Calculated properties

Formula  System  Method  Remark  Result
clean TiN(100)  reaction [C5H4N]* + Ru(dmbd)(CO)3 → [C5H4N]Ru(dmbd)(CO)2* + CO (Ru(dmbd)(CO)3 = tricarbonyl(2,3-dimethylbutadiene)ruthenium) at a full inhibitor layer of pyridine (bound by pyridine → C5H4N* + ½ H2; 4.5 per nm²), less one molecule per cell,, 1.78 nm² surface unit cell  optB88-vdW//r²SCAN+rVV10  not checked against measurements; from a constrained structure, not a true saddle; its electronic state is in doubt  transition-state energy relative to the adsorbed state 4.12 eV
α-cristobalite SiO$_{2}$(101) with 4.9 single Si-OH groups per nm²  reaction O-Zr(NMe2)3* + NH3 → O-Zr(NH2)(NMe2)2* + HNMe2 (co-reactant's ligand exchange; following O-H* + Zr(NMe2)4 → O-Zr(NMe2)3* + HNMe2; the grafted Zr is bonded to one O and one OH of the surface), surface cell area 1.63 nm²  ωB97M-V//r²SCAN+rVV10  r2SCAN+rVV10 missed its lab check on barriers; a barrierless path may exist; a lower path may exist  forward reaction barrier from the adsorbed state 1.20 eV; energy of the transition state above the separated reactants 0.43 eV
α-Al$_{2}$O$_{3}$ (0001), clean surface  etch step *OH + *OH → *O + H2O(g) (H2O forming from OH and a neighbouring OH; once the site has reacted with 2 HCl), surface unit cell of 1.37 nm²  r²SCAN+rVV10  not checked against measurements; the initial surface may have a lower form  barrier height 1.53 eV; reverse barrier from the adsorbed products 0.03 eV; overall activation barrier including product desorption (maximum energy increase from any state to a subsequent one) 2.89 eV
OH-terminated amorphous HfO$_{2}$ (6.7 OH nm⁻²)  reaction O-H* + SiMe2(tBu)(NMe2) → O-SiMe2(tBu)* + HNMe2 (SiMe2(tBu)(NMe2) = (tert-butyl)(dimethylamino)dimethylsilane), 1.19 nm² surface unit cell  HSE06-D3(BJ)//r²SCAN+rVV10  r2SCAN+rVV10 missed its lab check on barriers; one patch of a glass that a learned potential made  transition-state energy relative to the adsorbed state 1.46 eV; saddle-point energy relative to the isolated reactants 0.13 eV
α-AlF$_{3}$(01-12) + 1 AlF$_{3}$  ligand transfer F* + AlCl2(CH3) → Cl* + AlFCl(CH3), which hands Cl to the added Al atom (originally bonded to 5 F), surface unit cell of 1.92 nm²  rev-vdW-DF2//r²SCAN+rVV10  r2SCAN+rVV10 missed its lab check on barriers; a higher saddle may lie on the way; a lower path may exist; the barrier may be largely the molecule's release from another site  intrinsic barrier from the adsorbed state 2.65 eV; ΔE$_{TS}$ (relative to the separated reactants) 0.32 eV; reverse barrier from the adsorbed products 1.57 eV; overall activation barrier including product desorption (maximum energy increase from any state to a subsequent one) 2.65 eV
bare Ru(0001)  reaction NMe3 → C3H8N* + H* (by C-H scission; NMe3 = trimethylamine), 1.01 nm² cell  optB88-vdW//r²SCAN+rVV10  r2SCAN+rVV10 missed its lab check on barriers  transition-state energy relative to the adsorbed state 0.76 eV; saddle-point energy relative to the isolated reactants -0.57 eV
a-Al$_{3}$O$_{3}$N  reaction Al-O + H2O → Al-OH + H-O of one molecule with one Al-O bond, one typical site, r(Al–O) = 1.72 Å, CN of attacked Al = 3 O + 1 N, CN of leaving O = 3 Al, θ(Al–O–Al) = 109°, 144° from the reacting bond  r²SCAN on r²SCAN+rVV10 geometries  barely checked against measurements; a learned potential made the glass; other bonds change too; probably about 0.2 eV too low, to judge by coupled cluster on molecules; the search is unsure in glasses with a metal; includes the molecule's move from another atom, where it may react more easily; the attacked bond doesn't fully break  E$_{a}$ (from the molecule's lowest state next to the bond) 0.29 eV
Si$_{0.5}$Ge$_{0.5}$(100) surface with OH on the Si atom and H on the Ge atom of every dimer, on alternating sides of the dimer row  etch step (*Ge)2(*GeH)Si(OH) + HBr(g) → (*Ge)2(*GeH)SiBr + H2O(g) (HBr replacing OH), cleavage of the 1.66 Å bond of the Si initially coordinated by O at 1.66 Å and Ge at 2.39, 2.39 and 2.46 Å, cell area 1.22 nm²  HSE06-D3(BJ)//r²SCAN+rVV10 with a ωB97M-V cluster correction  r2SCAN+rVV10 missed its lab check on barriers; one random arrangement of the alloy  ΔE‡ relative to the adsorbed reactants 0.63 eV; ΔE$_{TS}$ vs. isolated reactants 0.24 eV; reverse barrier from the adsorbed products 0.96 eV
clean Cu(111) surface  etch step CH3Cl(g) → CH3 (on 3 Cu) + Cl (on 3 Cu) (CH3Cl breaking its C-Cl bond), surface unit cell of 0.88 nm²  rev-vdW-DF2//r²SCAN+rVV10  not checked against measurements  intrinsic barrier from the adsorbed state 0.76 eV; ΔE$_{TS}$ (relative to the separated reactants) 0.46 eV; barrier height for the reverse reaction 1.56 eV; overall energy barrier (largest energy rise from any state to any later state) 0.76 eV
clean Si(001)-2×1, strained by −1.5% in its plane  reaction Si2H6(g) → Si2H5* + H* (dissociative adsorption) at the two atoms of one dimer (bare Si and bare Si), 2.29 nm² cell  HSE06-D3(BJ)//r²SCAN+rVV10  r2SCAN+rVV10 missed its lab check on barriers  forward reaction barrier from the adsorbed state 0.23 eV; energy of the transition state above the separated reactants -0.61 eV; reverse activation barrier E$_{a}$(rev) 2.08 eV; overall activation energy, largest rise from any state to a later one 0.23 eV
otherwise H-passivated 4H-SiC(11-20)  reaction H2(g) + Cl* → H* + HCl(g) (exchange with a surface group; the two bonds swap partners) at a surface Si atom, neighbouring C site occupied by H, cell area 1.07 nm²  rev-vdW-DF2//r²SCAN+rVV10  not checked against measurements  forward reaction barrier from the adsorbed state 2.23 eV; energy of the transition state above the separated reactants 2.17 eV; reverse barrier from the adsorbed products 1.38 eV
clean (101) surface of anatase TiO$_{2}$  etch step *TiCl + HCl(g) → *TiCl-Cl + H (on 1 O) (HCl splitting its H-Cl bond; once the site has reacted with 1 HCl), surface unit cell of 1.16 nm²  ωB97M-V//r²SCAN+rVV10  not checked against measurements; a higher saddle may lie on the way; the saddle covers only a later part of the step  intrinsic barrier from the adsorbed state 0.19 eV; ΔE$_{TS}$ (relative to the separated reactants) -0.45 eV
β-Si$_{3}$N$_{4}$(0001) terminated with 6.0 NH$_{2}$/nm² and 6.0 NH/nm²  etch step (*N)2(*NH)Si(NH2) + HBr(g) → (*N)2(*NH)SiBr + NH3(g) (HBr replacing NH2), surface unit cell of 1.50 nm²  RPBE//r²SCAN+rVV10  r2SCAN+rVV10 missed its lab check on barriers; a higher saddle may lie on the way; the saddle covers only a later part of the step  ΔE‡ relative to the initial state 1.94 eV; ΔE$_{TS}$ (relative to the separated reactants) 1.21 eV
bare Mo(110)  reaction Hf(NEtMe)4 → Hf(NEtMe)3* + NEtMe* (Hf(NEtMe)4 = tetrakis(ethylmethylamido)hafnium), 1.12 nm² cell  RPBE//r²SCAN+rVV10  r2SCAN+rVV10 missed its lab check on barriers; an unconfirmed saddle; crowded by its periodic images  transition-state energy relative to the adsorbed state 0.76 eV; saddle-point energy relative to the isolated reactants 1.12 eV
Ge(100)-(2×1):Cl with one Cl on each dimer atom  etch step (*Ge)GeCl3 + Cl(g) → *Ge• + GeCl4(g) (Cl• breaking the last Ge-Ge back bond; once the site has reacted with 2 Cl2), surface unit cell of 1.28 nm²  rev-vdW-DF2//r²SCAN+rVV10  r2SCAN+rVV10 missed its lab check on barriers; includes the strain of a crowded layer; semilocal DFT tends to lower or remove radicals' barriers  intrinsic barrier from the adsorbed state 0.21 eV; reverse barrier from the adsorbed products 3.22 eV; overall activation barrier including product desorption (maximum energy increase from any state to a subsequent one) 0.32 eV
clean W(110) surface  reaction OctPO3H2 → C8H18O3P* + H* (by C-H scission; OctPO3H2 = octylphosphonic acid), 1.48 nm² surface unit cell  rev-vdW-DF2//r²SCAN+rVV10  r2SCAN+rVV10 missed its lab check on barriers; crowded by its periodic images  transition-state energy relative to the adsorbed state 0.78 eV; saddle-point energy relative to the isolated reactants -1.35 eV